Ca2LaYAl4Si4 [C2/m, No. 12] by r²SCAN → average bond length from La to its 12 closest atoms 3.269 Å, average bond length from Y to its 12 closest atoms 3.245 Å
SrLaPSe [R3m, No. 160] by GGA-PBEsol → unit cell dimension a 4.308 Å, unit-cell edge length c 21.22 Å
FrNa2SbS4 [I-42m, No. 121], Si_Sb, site fraction 1/4 by GGA-PBEsol → energy of substitution -0.7 eV
ilmenite-type ZnSiO3 by HSE → calculated largest Eg near the Fermi energy 5.931 eV, calculated energy of the lowest unoccupied state relative to the highest occupied state 5.931 eV
KVS2O8 [R-3, No. 148], neutral Vac_S, 36-atom simulation cell by DFT-LDA → total spin magnetic moment of the cell 0.000 μ_B, maximum spin magnetic moment on a single atom 0.000 μ_B
(100)-oriented Mg2C3 surface [C2/m, No. 12], 18.6 Å thin film by N12-SX → calculated electronic band gap 1.6 eV
Mg6Si2N [Fm-3m, No. 225] by r²SCAN → mean density of states in a window of roughly ±0.2 eV centred on EF 0.405 states/eV per atom
(11-20)-oriented Mg2Pb3S4Se surface [R-3m, No. 166], 8.0 Å thin film by optPBE-vdW (remark: doubtful: it includes the strain energy of another functional's geometry) → surface energy γ 0.4 J/m^2